Within r2SCAN+rVV10 with HSE06 band edges, a boron interstitial (B_i) in In3AlAs4 [P-43m, cubic] (ordered alloy) (remark: a charge may not be stable; a lower state may be missing) is found to have a highest stable charge q of 3 e.

Within RPBE ΔSCF on r2SCAN+rVV10 geometries, a C atom (in C2H6N; bonded to 3 H and N; C-N 1.46 Å) of the adsorbed product of the step SiMe3(NMe2) → SiMe3* + NMe2* on Ru(0001) slab with an ordered (2×2) overlayer of O adatoms in threefold hcp positions (¼ monolayer) (adsorption density 0.99 nm⁻²) (remark: its lab check passed, but had no case like this; the product may have lower forms) is found to have a C 1s BE (vs. E_F, one-point calibration to experiment) of 285.31 eV.

Within PBE0-D3(BJ)//ωB97X-D3(BJ), the fragmentation of an isolated PtCl2(CO)2 molecule into PtCl2(CO)⁻ and CO upon electron attachment (remark: not checked against measurements) is found to have a thermochemical threshold E_th(0 K) of -1.22 eV.

The reaction Ga(OH)* + F* + H2O(g) → Ga(OH)2* + HF(g) at a top Ga atom (originally bonded to 3 F and 2 O) on β-Ga2O3(010) slab with a fluorinated surface holding 11.6 F per nm² (surface unit cell of 1.37 nm²) was studied in HSE06-D3(BJ)//r2SCAN+rVV10 (remark: not checked against measurements; the surface is metastable, as it has a lower form), where its reaction energy of ligand uptake equals -0.09 eV.

Within TASK on r2SCAN geometries, SnO2 (P42/mnm) with Bi on 4.17% of the Sn sites (1.1×10²¹ cm⁻³) (periodic array of neutral dopants, at the undoped r2SCAN lattice, no spin-orbit coupling) (remark: not checked against measurements; its carriers are neither clearly free nor bound) is found to have a calculated mean energy of the majority-spin Bi s level in the gap (above the valence band edge) of 1.61 eV, a calculated bottom of the majority-spin Bi s level in the gap (above the valence band edge) of 1.40 eV, a calculated top of the majority-spin Bi s level in the gap (above the valence band edge) of 1.68 eV, a filling of the majority-spin Bi s level in the gap of 100 % and a share on Bi of the majority-spin Bi s level in the gap of 32 %.

A C atom (bonded to 1 C at 1.67 Å and 3 Si at 1.93 to 1.94 Å; bonded to the added C; 5.9 Å into the 4H-SiC from the interface at the C face (000-1) of 4H-SiC) at C on Si's site (charge 0; 6.4 Å into the 4H-SiC from the interface at the C face (000-1) of 4H-SiC) in a stack of SiO2 on 4H-SiC(0001) and (000-1) was studied in PBEsol ΔSCF on HSE06 geometries (remark: atoms' shifts narrowly missed their lab check; one small model of the interface), where its ΔE_B(C 1s) relative to the mean E_B inside the 4H-SiC without the defect equals 0.64 eV, its initial-state contribution to the C 1s core-level shift relative to the mean line position inside defect-free 4H-SiC equals 0.77 eV and its final-state contribution to the C 1s core-level shift relative to the mean line inside defect-free 4H-SiC equals -0.13 eV.

an As dangling bond (backed by one Al, one Ga and one In) with added H near the interface of Al2O3 on As-terminated In0.5Ga0.5As(001) (1.1 Å into the In0.5Ga0.5As from interface 1, the upper As-terminated (001) face of In0.5Ga0.5As against Al2O3) was studied in r²SCAN (remark: one site in one model; shallow levels aren't counted; a lower structure may be missing), where its q (E_VBM ≤ E_F ≤ E_CBM, In0.5Ga0.5As) equals 0.00 e.

HF adsorbate on a bare m-WO3(001) slab (coverage 0.92 × 10¹⁴ cm⁻², molecular state) was studied in r2SCAN+rVV10, where its d_min(F_ads-W_surf) equals 2.33 Å, its d_min(H···O) for F-H···O hydrogen bonds donated by the adsorbate equals 1.53 Å and its largest Δd(F-H) on adsorption equals 0.064 Å.

SiBr2I2 on Si-terminated TaSi2(10-12) was studied in detailed balance with unit sticking on optB88-vdW//rev-vdW-DF2 (remark: the same calculation in rev-vdW-DF2 missed its lab check on binding energies), where its log10(k_des/s⁻¹) at 200 °C equals 10.3, its log10(k_des/s⁻¹) at 300 °C equals 11.5 and its log10(k_des/s⁻¹) at 400 °C equals 12.3.

the Σ9 (221)[1-10] symmetric tilt boundary in fcc Au was studied in GGA-PBEsol (remark: not checked against measurements), where its separation energy equals 1.81 J/m2.

A germanium–oxygen defect pair (Ge_Si–O_i) in α-quartz SiO2 (charge -2, C1 symmetry, atom: the defect's O, with 1 Si and 1 Ge as neighbours) was studied in r²SCAN, where its ω_E (stiffest axis, all other atoms clamped) equals 736 cm⁻¹, its Einstein wavenumber along the intermediate principal axis (all other atoms fixed) equals 638 cm⁻¹ and its ν̃_E (softest axis, all other atoms fixed) equals 276 cm⁻¹.

Within transition-state theory on optB88-vdW//r2SCAN+rVV10, dicarbonyl(methylcyclopentadienyl)(nitrosyl)molybdenum adsorbed on a full inhibitor layer of acetic acid (bound by AcOH → C2H3O2* + ½ H2; 7.4 per nm²) on bare tungsten(110) (1.48 nm² supercell, gas pressure 10 Pa) (remark: not checked against measurements; with estimated vibrations) is found to have a log₁₀ of the equilibrium fractional surface coverage of the undissociated molecule at 250 °C, reactions excluded of -8.6.

Within rev-vdW-DF2, breakdown of SiH3SiH2 already adsorbed on molybdenum (321) into SiH3* and SiH2* (remark: this method missed its lab check; an adsorbate has partly split; the barrier may be far too high, as the path may not begin at the reactant's lowest pose) is found to have an energy barrier for the surface reaction from the adsorbed initial state of 0.69 eV.

Within PBE0-D3(BJ) on r2SCAN+rVV10 geometries, the reaction As-Se + H2O → As-OH + H-Se of one molecule with one As-Se bond in amorphous As2Se3 (at one 2.5 Å bond picked as typical, with the attacked As bonded to 3 Se, and the leaving Se to 2 As at an angle of 88° to the bond) (remark: a learned potential made the glass) is found to have a calculated E_g(Γ) before the molecule arrives of 2.62 eV and a calculated E_g (supercell, Γ, pre-reaction complex) of 2.58 eV.

A surface O atom (bonded to H and In, and to Mg of the adsorbate; 0.1 Å above the adsorbate-free surface's top heavy atom) beside the adsorbed product of the step O-Mg(C5H5)* + H2O → O-Mg(OH)* + CpH (earlier: MgCp2 binds at O-H and loses Cp as CpH) on amorphous InGaZnO4 with 6.9 OH per nm² (coverage 0.86 per nm²) was studied in r2SCAN on r2SCAN+rVV10 geometries (remark: one small patch, and a learned potential made the glass; the surface is metastable, as it has a lower form; the product may have lower forms), where its initial-state Bader charge of O (no core hole) equals -1.44 e and its Bader charge of O with the core hole (hole charge included) equals -0.85 e.

A Zn atom (bonded to 4 O; 3.97 Å from the defect) at interstitial H (charge -1; as H on metal; nearest metals Zn at 1.7 Å, In at 2.0 Å, In at 2.6 Å, Zn at 3.0 Å and Ga at 3.1 Å) in amorphous phase of In-Ga-Zn-O with 1:2:1 cation stoichiometry was studied in HSE06 on r2SCAN geometries (remark: such values missed their lab check; a learned potential made the glass; usually not the lowest form at this charge; the sign means little, as η is near 1), where its ⁶⁷Zn quadrupole coupling constant (C_Q) equals 18.7 MHz.

Within HSE06 on r2SCAN geometries, an O atom (bonded to 2 In and 2 Zn at 2.01 to 2.13 Å) in a-In-Zn-O (cation ratio In:Zn = 1:2) (undefected host, quenched structure no. 1) (remark: such values missed their lab check; a learned potential made the glass) is found to have a nuclear quadrupole coupling constant C_Q of ¹⁷O of -3.65 MHz.

Within HSE06 at r2SCAN's lattice, a carbon–nitrogen defect pair (C_Si–N_i) in diamond cubic Si (charge -1, Cs symmetry, local vibrational mode: the highest of 5, an asymmetric Si-N-Si stretch) is found to have a harmonic vibrational frequency (64-site supercell, single k-point) of 1289 cm⁻¹.

IM2 (aqueous Si–Ge cleavage by HF2⁻, SiH2(GeH3)-GeH3 cluster model of SiGe) (3 further explicit waters, etchant at 1 mol/L, associative path; at this point: with the bond broken and a new group on the center) was studied in ωB97M-V/SMD//B3LYP-D4, where its Wiberg index of the scissile Si–Ge bond to the leaving group equals 0.05, its central Si atomic charge (IAO) equals 0.90 e, its IAO charge on the leaving Ge equals -0.35 e and its Si–F Wiberg index for the newly created bond equals 0.56.

Within r2SCAN+rVV10, interstitial N inside the layer of free-standing monolayer WSi2N4 (remark: the same atoms are lower as another defect; an unsure charge correction; such values missed their lab check) is found to have a (-/2-) defect level above the top of the valence band of 2.72 eV, a (-/2-) defect level below the bottom of the conduction band of -0.47 eV and an ε(-1/-2) vs. vacuum of -2.50 eV.

Within r2SCAN+rVV10 with HSE06 band edges, a titanium substitutional on molybdenum (Ti_Mo) in 3R-MoS2 [R3m, rhombohedral] (remark: this method missed its lab check on levels) is found to have a ZPL (h⁺ capture at q = -2) of 0.76 eV, a lattice relaxation energy for hole capture by the -2 charge state of 0.02 eV and a FWHM at 300 K of the luminescence from hole capture by a centre of charge -2 of 0.07 eV.

Within scalar-relativistic r2SCAN, the Cr–Ge pair (neutral atoms, isolated) (lowest electronic state found, interaction energy divided by the bare nuclear Coulomb repulsion) (remark: not checked against measurements) is found to have a V(r)/[Z₁Z₂e²/(4πε₀r)] at a separation of 1.2 Å of 0.00432, a V(r)/[Z₁Z₂e²/(4πε₀r)] at a separation of 1.3 Å of 0.00290, a V(r)/[Z₁Z₂e²/(4πε₀r)] at a separation of 1.4 Å of 0.00192, a V(r)/[Z₁Z₂e²/(4πε₀r)] at a separation of 1.5 Å of 0.00124, a V(r)/[Z₁Z₂e²/(4πε₀r)] at a separation of 1.6 Å of 0.000751 and a V(r)/[Z₁Z₂e²/(4πε₀r)] at a separation of 1.8 Å of 0.000160.

The reaction Hf(NMe2)4 → Hf(NMe2)3* + NMe2* (Hf(NMe2)4 = tetrakis(dimethylamido)hafnium) at a full inhibitor layer of trichloro(propyl)silane (bound by Si(nPr)Cl3 → SiC3H7Cl2* + Cl*; 2.0 per nm²) on bare copper(111) (1.48 nm² surface unit cell) was studied in r2SCAN+rVV10 (remark: the inhibitors move aside, over an unknown barrier), where its Bader net atomic charge of the reacting Cu at the saddle point equals 0.22 e, its Bader net atomic charge of the reacting Hf at the saddle point equals 2.38 e and its Bader net atomic charge of the reacting N at the saddle point equals -1.08 e.

a T-phase (P42/nmc) ZrO2 (100) film with 8 layers of metal ions and vacuum on both sides (clean (2×1) slab, indexed to a 3.6 Å × 3.6 Å × 5.2 Å cell) was studied in r2SCAN on r2SCAN+rVV10 geometries (remark: not checked against measurements), where its parent-crystal ΔE vs. bulk monoclinic (P21/c) equals 79.8 meV per cation.